Computed values

rev-vdW-DF2//r2SCAN+rVV10 predicts that the reaction O-Sb(OEt)2* + Te(SiMe3)2 → O-Sb(OEt)(Te(SiMe3))* + SiMe3(OEt) (ligand swap with a co-reactant; following O-H* + Sb(OEt)3 → O-Sb(OEt)2* + EtOH; the grafted Sb is bonded to one O of the surface) on α-cristobalite SiO2(101) with single silanols (one OH per surface Si) at 4.9 per nm² (1.63 nm² simulation cell) (remark: not checked against measurements; includes a rearrangement after desorption) has a maximum uphill energy along the full pathway through desorption, from any state to any later one of 0.88 eV.